Calculated properties

* sodium metaantimonate (NaSbO₃) [R3̄], on the lattice of NaBiO3: GLLB-SC (remark: doubtful) hole mass (harmonic mean over directions) 6.790 m_e
* GeSnO₄ [F4̄3m]: DFT (PBEsol) (remark: doubtful) hole mass (harmonic mean over directions) 2.618 m_e
* hcp hafnium metal [P6₃/mmc], -1.5% biaxial strain in the (10-10) plane: DFT (PBE) (remark: without LO-TO splitting) top optical phonon 111 cm-1
* CoPd4Ga [Pnma]: DFT (PBE) largest spin moment on one atom 1.870 μB